Experimentally, GaN (wurtzite, P63mc) has an electron affinity of 4.1 eV (298 K). According to PBEsol+D3, a (110)-oriented surface of zincblende GaN (thickness t = 4.8 Å) has a CBM depth below vacuum of 4.3 eV. According to PBE+D4, a (10-10)-oriented surface of InGaS3 [R32] (thickness t = 3.7 Å) has a CBM depth below vacuum of 4.6 eV. At the revPBE level, a (11-20)-oriented surface of Zr2Rh2BiSb [R3m] (thickness t = 4.5 Å) shows a CBM depth below vacuum of 3.6 eV. At the DFT (PBEsol) level, a two-dimensional crystal of AlGaCl6 shows a CBM depth below vacuum of 3.9 eV.